- Cs$_{2}$CaCd$_{2}$O$_{4}$ (space group C2/m, #12), neutral interstitial Cd, calculated in a cell of 27 atoms: rev-vdW-DF2 calculated widest gap near the Fermi level 1.372 eV, calculated gap between filled and empty levels 1.372 eV
- half-Heusler VRuSb, (110) slab, 10.6-Å-thick slab: PBEsol surface energy 1.92 J/m2
- Au$_{3}$SnSb$_{2}$ (space group Fmmm, #69): PET-OMAD-S (machine-learned potential) shear modulus (Hill average) 12.49 GPa, Young's modulus (Hill average) 35.73 GPa, Poisson's ratio (Hill average) 0.431, longitudinal speed of sound in a polycrystal 2.966 km/s, transverse speed of sound in a polycrystal 1.036 km/s, elastic Debye temperature 123.9 K
- Ba$_{2}$ThAg$_{2}$Se$_{5}$ (space group C2/m, #12), (100) slab, 19.0-Å-thick slab: PBEsol surface energy 0.46 J/m2